crystal & method & remark & nearest Zn neighbor distance in the transition-state geometry of the most favorable hop [Å] & elevation above the unadsorbed surface's outermost atom at the activated state of the easiest hop [Å] & Bader charge at the transition state for the most favourable hop [e] & abs(m$_s$) of the adatom from Hirshfeld partitioning, saddle point of the lowest-barrier hop [μB] \\
\hline
lone Zn adatom on a single pseudomorphic Zn layer supported on Cu(111) & r²SCAN+rVV10 & the added element's arrangement is assumed & 2.50 & 1.96 & 0.10 & 0.00 \\
a single Ru adatom on Zn(0001) & r²SCAN+rVV10 & - & 2.40 & 1.60 & -0.26 & 1.66 \\